hexagonal Ti6ZnTe2 [P-62m, No. 189] by DFT-PBEsol → density of states within about 0.4 eV of the Fermi level 0.876 states/eV per atom
HgZn2Te3 [P3m1] by PET-OMat-S (machine-learned potential) → volume 31.9 Å³/atom
Ta3Mo3Si8 [Amm2] by DFT-PBEsol → energy of formation -0.48 eV/atom
ZrTiPd2 [P4/mmm], (110) surface, 6.5 Å film by DFT (LDA) → work function 3.71 eV
MgIrGe [P4/nmm] by r2SCAN+rVV10 (remark: doubtful: it includes the strain energy of another functional's geometry) → energy of formation -0.48 eV/atom
rhombohedral LaRuCo2 [R3m, No. 160] by AM05 (remark: doubtful: it includes the strain energy of another functional's geometry) → energy of formation 0.12 eV/atom
orthorhombic Zr4N4At3I [Fmm2, No. 42] by PET-MAD-S 1.6+D3(BJ) (machine-learned potential) → shear modulus (Hill average) 26.09 GPa, Young's modulus (Hill average) 63.92 GPa, highest zone-centre vibration of the computed cell 726.4 cm⁻¹, energy of mixing from ZrNAt and ZrNI in the Pmmn structure 7.422 meV/atom, Poisson's ratio (Hill average) 0.225
cubic perovskite cesium calcium hydride by DFT (LDA) → hole mass (harmonic mean over directions) 0.699 m_e, shear modulus (Hill average) 22.57 GPa, Young's modulus (Hill average) 53.56 GPa, elastic constant C11 61.90 GPa, elastic constant C12 11.76 GPa, elastic constant C44 21.04 GPa
monoclinic Ca4O3F2(110) [C2/m, No. 12], 12.6 Å thick by DFT-PBEsol → surface energy 1.45 J/m2
Pt3Ni, (100) film, ca. 8 Å thick, outermost nickel exchanged for vanadium by DFT-PBEsol → density of states within about 0.2 eV of the Fermi level 1.256 states/eV per atom, spin polarisation near the Fermi level -4.62 %, largest spin moment on one atom 0.123 μB
MgLa4Zn [P4/mmm], neutral Mg-on-Zn antisite, 24-atom cell, from the pure elements by OFR2 (remark: doubtful: it includes the strain energy of another functional's geometry) → defect formation energy 0.43 eV
monoclinic WMo3Se4Te4 [Cm, No. 8] by HSE06+D3 → lattice constant a 13.68 Å, lattice constant b 3.378 Å, lattice constant c 11.70 Å, density 8.049 g/cm³, mean distance to the nearest neighbour 2.575 Å, β of the conventional cell 98.18 °
monoclinic Ba2CN2BrI [Cm, No. 8], N_Br^{0}, 28-atom host supercell by DFT (LDA) → net spin moment of the cell 2.001 μB
Ta2VFe3 [P63/mmc] by DFT (r2SCAN) (remark: doubtful) → density of states within about 0.4 eV of the Fermi level 0.878 states/eV per atom, spin polarisation near the Fermi level 5.66 %, largest spin moment on one atom 1.934 μB
tetragonal Cu4In5Sn3 [I-42m, No. 121] by MACE-MPA-0 (machine-learned potential) → volume 22.4 Å³/atom
orthorhombic Ba2Mg3In4Al [C222, No. 21], Sn_Mg (4-fold site), 1 in every 9 substituted by DFT (LDA) → density of states within about 0.4 eV of the Fermi level 0.437 states/eV per atom
NbVF6 [Fm-3m], neutral F interstitial, 32-atom cell by DFT (r2SCAN) (remark: not the ground state; doubtful: the run may have ended in a false, metastable or unconverged electronic or spin state) → density of states within about 0.4 eV of the Fermi level 0.480 states/eV per atom, spin polarisation near the Fermi level -54.80 %
orthorhombic Pd8CuSi2 [Immm, No. 71] by DFT (r2SCAN) → density of states within about 0.4 eV of the Fermi level 0.458 states/eV per atom
Pb6Se5Te [C2/m] by PET-OMat-S (machine-learned potential) → volume 30.9 Å³/atom
tetragonal Co2PtNi2(110) [I4/mmm, No. 139], 5.5 Å thick by EAM (force field) → surface energy 2.23 J/m2
Ba2AgO6I [R-3] by r2SCAN+D3(BJ)-ATM → calculated widest gap near the Fermi level 1.025 eV, calculated gap between filled and empty levels 1.025 eV
monoclinic CrAlSe3 [P21/m, No. 11] by PBEsol+DMFT → largest lasting moment of a d shell in the paramagnet 3.248 μB, largest instantaneous moment of a d shell 3.443 μB
triclinic Cu4Cd2Si2Te7Se [P1, No. 1] by DFT (r2SCAN) → volume 27.6 Å³/atom
SnS [Amm2] by optB88-vdW → density of states within about 0.4 eV of the Fermi level 0.062 states/eV per atom
rhombohedral Y8SnSb3Te4 [R-3m, No. 166], Te_Sb^{0}, 32-atom host supercell by HISS → density of states within about 0.4 eV of the Fermi level 0.319 states/eV per atom
tetragonal La3Fe2N3P2(100) [I4/mmm, No. 139], 5.6 Å thick by DFT-PBEsol → net moment 0.27 μB/atom
CuO [P42/mmc], Pd substituting for Cu, 25% Pd by PBEsol+DMFT → largest lasting moment of a d shell in the paramagnet 0.863 μB, largest instantaneous moment of a d shell 0.950 μB
monoclinic MnNiS4 [C2/m, No. 12], sheet, N = 2 layers by rVV10 → cleavage energy 0.55 J/m2
tetragonal SnSi4CGe4 [I-4m2, No. 119], Si_C^{0}, vs. pure elements, 50 atoms/cell by hybrid DFT (HSE06) (remark: doubtful: it includes the strain energy of another functional's geometry) → defect formation energy -2.95 eV
tetragonal Cs3KS2 [P-4m2, No. 115], Ba_Cs (site 2 of 3), 1 in every 12 substituted by MS0 (remark: doubtful) → net spin moment of the cell 0.111 μB, largest spin moment on one atom 0.002 μB
tetragonal Ni6SiSb [P4/mmm, No. 123], Bi_Si, 1 in every 4 substituted by DFT-PBEsol → substitution energy 2.98 eV
La3Zn8In3 [C2/m], Ga substituting for In (8-fold site), 1 in 6 by DFT (r2SCAN) → density of states within about 0.4 eV of the Fermi level 0.480 states/eV per atom